Compound & Space group & Case & Functional & Remark & Result \\
\hline
acetylacetone (enol) adsorbed on chlorinated α-Al2O3(0001), with 5.1 terminal Cl and 5.1 bridging OH per nm² & - & molecular adsorption, coverage 0.73 nm⁻² & r2SCAN+rVV10 & not checked against measurements & adsorption energy E_ads (negative = exothermic) -1.18 eV \\
2H-AlN & - & substitutional sodium impurity at the aluminum site, charge +1, spin 3/2, about C3v symmetry, nucleus: N with 4 Al at 1.87 to 1.90 Å, 2.85 Å from the atom with the most spin, mean of 6 alike & PBEsol on HSE06 geometries & - & ¹⁴N isotropic hyperfine coupling constant 0.66 MHz; nitrogen-14 anisotropic hyperfine parameter (A∥ − a)/2 1.08 MHz; quadrupolar coupling constant CQ for nitrogen-14 -0.11 MHz; integrated spin magnetization in the atom's Voronoi volume 0.060 electrons \\
extra Sr atom in PSG with P:Si = 1:8 & - & lowest-energy site per supercell, averaged over supercells & DFT-r2SCAN & not checked against measurements; the glass is a bond-switching model; a charge between them is left out, as it didn't stay on the guest & trap level Et − Ev (0/2+) 3.31 eV \\
zinc-blende InP & #216 & pair made of a substitutional nitrogen impurity at the phosphorus site and a substitutional oxygen impurity at the phosphorus site, charge 0, spin 1/2, about Cs symmetry, nucleus: In with 1 N at 2.23 Å and 3 P at 2.58 to 2.59 Å, 3.72 Å from the atom with the most spin & PBEsol on HSE06 geometries & the isotropic part lacks core polarization & ¹¹⁵In isotropic hyperfine constant 184 MHz; axial hyperfine parameter b for indium-115 (with A∥ = a + 2b) 7.21 MHz \\
ordered Hf0.5Zr0.5O2 & #7 & substitutional aluminum impurity at the hafnium site, μ_tot(q = 0) = 1 μB, μ_tot(q = -1) = 0 μB & r2SCAN + one-dimensional multiphonon theory with HSE06 coupling & the same atoms are lower as another defect; the host also self-traps holes; from an extrapolated curve; near or past the s-wave limit, so it only shows fast capture; such values missed their lab check badly, and real capture can be far faster & hole capture cross-section σp at 300 K via direct multiphonon emission, defect charge q = -1 before capture 8.5e-15 cm² \\
low-cristobalite SiO2(101) carrying 4.9 non-geminal silanols per nm², with 2.5 HCl per nm² added & - & one impact of a neutral 50 eV Ar atom, incident along the normal, aimed at a point 0.1 Å from the highest Si atom, on a line that passes 1.16 Å from H 0.5 Å above the top and 0.81 Å from O 0.1 Å below the top, slab at 0 K, at the moment of the greatest force on the projectile & r2SCAN molecular dynamics & one trajectory, not a mean & force on the incident particle 33.7 eV/Å; internuclear distance between the projectile and the closest O atom 1.54 angstrom; projectile kinetic energy Ek 32.62 eV \\
hydrolysis of the Si–O bond in the SiO2 cluster model Si(OH)2F-OSiH3 by H2O in aqueous solution & - & 1 extra explicit H2O, pure water with no added etchant, stepwise via adduct & r2SCAN-D4/SMD//B3LYP-D4 & this method missed its lab check & complexation free energy at 25 °C (reactant complex minus separated reactants) 2.5 kJ/mol; Gibbs free energy of the first transition state (Si-O bond formation) relative to the separated reactants at 25 °C 37.2 kJ/mol; Gibbs free energy at 25 °C of adduct intermediate Int1 referenced to the infinitely separated reactants 33.0 kJ/mol; G(TS2, 2 H transfers) − G(separated reactants) at 25 °C 69.3 kJ/mol; ΔGPC relative to isolated reactants (T = 25 °C) 19.4 kJ/mol \\
hydrogen interstitial (H_i) in amorphous In-Hf oxide with In:Hf = 5:1 & - & 155-atom supercell, sample 3, EF at the CBM, referenced to ½H2 & DFT-HSE06 & a learned potential made the glass; not checked against measurements; includes a lasting rearrangement of the glass & formation energy of a hydroxyl with two nearby trapped electrons at the most stable site in charge state -1 0.46 eV \\
fcc Cu bicrystal with substitutional Ag at its Σ5 (310)[001] symmetric tilt boundary & - & silver at an areal density of one atom per 0.20 nm² of interface, tensile loading normal to the interface at 0 K, transverse lattice held constant, 40-site bicrystal with a minimum width of 3.6 Å and interfaces 12 Å apart, strain based on the impurity-free bicrystal's length & DFT-r2SCAN & not fully relaxed & largest void radius r_void to the nearest atomic center at ε = 18% 2.6 angstrom; peak sideways sliding between neighbouring atoms at ε = 18% 0.4 angstrom \\
bare Cu2O(111) & - & surface Cu atom (bonded to O, and to O of the adsorbate; 0.6 Å below the adsorbate-free surface's top heavy atom) beside reacted CF3COOH (split into C2F3O2 (on Cu) and H (on O)), coverage 0.81 per nm² & HSE06 ΔSCF on r2SCAN+rVV10 geometries & its lab check passed, but had no case like this; another termination may be more stable; the surface is metastable, as it has a lower form; includes a rearrangement of the slab; other products may be lower; less sure for a transition metal in a compound & Cu 2p3/2 binding energy shift relative to the substrate peak 0.18 eV \\
bixbyite Y2O3 & - & pair made of a substitutional calcium impurity at the yttrium site and a substitutional nitrogen impurity at the oxygen site, lowest-energy configuration for each charge state & DFT-r2SCAN & the supercell may bias an open shell's anisotropy; not checked against measurements & lower bound over defect orientations of the formation energy change per unit tensile biaxial strain in the (001) plane, charge +1, Fermi level at VBM -98 meV/%; maximum dE_f/dε over defect orientations for biaxial tensile strain in the (001) plane, q = +1, EF at the VBM 72 meV/%; strain sensitivity of the defect formation energy under [110] uniaxial tensile stress, signed minimum over orientations (q = +1, Fermi level at VBM) -48 meV/%; upper limit over orientations of the formation energy vs. tensile strain slope, uniaxial stress along [110], charge +1, Fermi energy at the valence band edge 72 meV/% \\
a single Co adatom on Ir(111) with a quarter monolayer of Cl & - & - & r2SCAN+rVV10 & not checked against measurements; it has partly or wholly broken a bond of the surface; the slab's magnetism may be an artefact; the added element's arrangement is assumed & ΔE_hop, easy direction 0.309 eV \\
monoclinic ZrO2 & P21/c & S on O's site, charge 0, at a 3-fold site of O, C1 symmetry, atom: the defect's S, with 4 Zr and 7 O as neighbours & HSE06 at r2SCAN's lattice & - & Einstein frequency along the stiffest axis (all other atoms fixed) 489 cm^-1 \\
hydroxylated bixbyite In2O3(111) with 3.4×10¹⁴ cm⁻² bridging OH groups & - & reaction O-H* + InMe2(dmp) → O-InMe2* + NMe2Pr (first ligand exchange; dmp = 3-dimethylaminopropyl), periodic surface cell, 1.78 nm² & rev-vdW-DF2//r2SCAN+rVV10 & not checked against measurements; a bond of the adsorbed molecule has already changed & reactant adsorption energy (negative if bound) -0.90 eV \\
reaction MoH2Cp2* → MoHCp2* + H* on Mo(110) precovered with 4.6 H per nm² & - & cell cross-section 1.75 nm^2 & harmonic transition-state theory on rev-vdW-DF2 & this method missed its lab check on clean surfaces' barriers; an adsorbate's ring lies on the surface, and has nearly left its metal; may be too fast, as any rise to the separated fragments isn't counted & log₁₀ of the forward rate constant kf (s⁻¹) at 200 °C 12.2; log₁₀ of the forward rate constant kf (s⁻¹) at 300 °C 12.4; log₁₀ of the forward rate constant kf (s⁻¹) at 400 °C 12.5 \\
orthorhombic Hf0.5Zr0.5O2(100) on amorphous SiO2 & - & O atom (bonded to 2 Hf at 1.99 to 2.66 Å and 1 Zr at 2.02 Å; 2.9 Å from the defect's centre; 3.1 Å into the orthorhombic Hf0.5Zr0.5O2 from the interface) at an O vacancy (charge 0; 4.5 Å into the orthorhombic Hf0.5Zr0.5O2 from the interface) in a stack & r2SCAN ΔSCF on HSE06 geometries & atoms' shifts narrowly missed their lab check; one small model of the interface; the alloy is an ordered stand-in & O 1s core-level shift (CLS) referenced to the same atom in the defect-free cell -0.14 eV \\